Computed values

## low-cristobalite SiO2(101) (single-silanol coverage: 4.9 nm⁻²), band of the antisymmetric deformation of CH3 bonded to Ga (4 modes per cell) at the reacting site after the step O-SiMe3* + GaMe3 → O-GaMe2* + SiMe4 (earlier: SiMe3(NMe2) binds at O-H and loses NMe2 as HNMe2), supercell cross-section 1.6 nm²
r2SCAN+rVV10 results
remark: such values missed their lab check in r2SCAN+rVV10; the product may have lower forms
lower end of the band's harmonic frequency range: 1440 1/cm
highest harmonic frequency in the band: 1454 1/cm

## NH2/NH-terminated β-Si3N4(10-10) (4.5 NH2 nm⁻², 4.5 NH nm⁻²), band of the rock of NH2 bonded to Si (the lower in wavenumber of 2 such; 2 modes per cell) at the reacting site after the step N-H* + HfCl4 → N-HfCl3* + HCl, supercell cross-section 1.3 nm²
r2SCAN+rVV10 results
remark: such values missed their lab check in r2SCAN+rVV10; the product may have lower forms; less sure, as it couples to atoms that were held
lower end of the band's harmonic frequency range: 842 1/cm
highest harmonic frequency in the band: 874 1/cm

## adsorbate-free Al(111), band of the Al-Cl stretch of Cl bonded to Al and Mo (the higher in wavenumber of 2 such; 2 modes per cell) at the reacting site after the step MoCl4* → MoCl3* + Cl* (earlier: MoCl5 dissociates at its bond to Cl), supercell cross-section 1.1 nm²
r2SCAN+rVV10 results
remark: such values missed their lab check in r2SCAN+rVV10; the product may have lower forms
lower end of the band's harmonic frequency range: 421 1/cm
highest harmonic frequency in the band: 452 1/cm

## (2×1)-reconstructed Si(100) surface with each dimer capped by one NH2 and one H and all NH2 on the same side of the row, band of the wag of NH2 bonded to Si (4 modes per cell), supercell cross-section 1.2 nm²
r2SCAN+rVV10 results
lower end of the band's harmonic frequency range: 528 1/cm
highest harmonic frequency in the band: 548 1/cm

## adsorbate-free Ir(111), band of the antisymmetric C-H stretch of CH3 bonded to C (4 modes per cell) at the reacting site after the step ZnEt* → Zn* + Et* (earlier: ZnEt2 dissociates at its bond to Et), supercell cross-section 1.0 nm²
r2SCAN+rVV10 results
remark: such values missed their lab check in r2SCAN+rVV10; noisy force constants; the product may have lower forms
lower end of the band's harmonic frequency range: 3010 1/cm
highest harmonic frequency in the band: 3029 1/cm

## hydroxylated α-Al2O3(0001), with 15.3 bridging OH per nm², band of the antisymmetric C-H stretch of CH3 bonded to C (2 modes per cell) at the reacting site after the step O-H* + Ru(EtCp)2 → O-Ru(EtCp)* + EtCpH, 1.4 nm² cell
r2SCAN+rVV10 results
remark: such values missed their lab check in r2SCAN+rVV10; the product may have lower forms
lower end of the band's harmonic frequency range: 3079 1/cm
highest harmonic frequency in the band: 3093 1/cm
harmonic wavenumber ν̃ probed by a surface-normal electric field: 3091 1/cm
harmonic wavenumber for an electric field parallel to the surface: 3080 1/cm

## adsorbate-free Ru(0001), band of the skeletal bend at C bonded to O and W (mixed with the skeletal bend at W bonded to five C and four Ru; the higher in wavenumber of 2 such; 5 modes per cell) at the reacting site before the step W(CO)5* → W(CO)4* + CO* (earlier: W(CO)6 dissociates at its bond to CO), supercell cross-section 1.0 nm²
r2SCAN+rVV10 results
remark: such values missed their lab check in r2SCAN+rVV10
lower end of the band's harmonic frequency range: 445 1/cm
highest harmonic frequency in the band: 515 1/cm

## AlN(10-10) with 1 ML NH2 atop surface Al and 1 ML H atop surface N (one per site), band of the rock of NH2 bonded to Hf (the lower in wavenumber of 2 such; 2 modes per cell) at the reacting site before the step N-H* + N-Hf(NH2)3* → (N)2Hf(NH2)2* + NH3 (earlier: HfCl4 binds at N-H and loses Cl as HCl, then NH3 replaces the grafted group's Cl with NH2, releasing HCl (three times)), supercell cross-section 0.9 nm²
r2SCAN+rVV10 results
remark: less sure, as it couples to atoms that were held
lower end of the band's harmonic frequency range: 494 1/cm
highest harmonic frequency in the band: 507 1/cm
harmonic wavenumber ν̃ probed by a surface-normal electric field: 507 1/cm
harmonic wavenumber for an electric field parallel to the surface: 502 1/cm

## amorphous InGaZnO4 slab bearing 6.9 OH per square nanometer of surface, band of the symmetric C-H stretch of CH3 bonded to C (2 modes per cell) at the reacting site before the step O-AlMe(OiPr)* + H2O → O-Al(OH)(OiPr)* + CH4 (earlier: AlMe2(OiPr) monomer binds at O-H and loses Me as CH4), supercell cross-section 1.2 nm²
r2SCAN+rVV10 results
remark: such values missed their lab check in r2SCAN+rVV10; one small patch, and a learned potential made the glass
lower end of the band's harmonic frequency range: 2997 1/cm
highest harmonic frequency in the band: 3018 1/cm
harmonic wavenumber ν̃ probed by a surface-normal electric field: 3016 1/cm
harmonic wavenumber for an electric field parallel to the surface: 3003 1/cm

## adsorbate-free Mo(110), band of the bend of CH bonded to two C and two Mo (mixed with the C-C stretch of CH bonded to two C and two Mo; the 5th highest in wavenumber of 7 such; 2 modes per cell) at the reacting site after the step RuCp2 → Ru(C5H5)* + C5H5*, supercell cross-section 1.1 nm²
r2SCAN+rVV10 results
remark: such values missed their lab check in r2SCAN+rVV10; the product may have lower forms
lower end of the band's harmonic frequency range: 919 1/cm
highest harmonic frequency in the band: 937 1/cm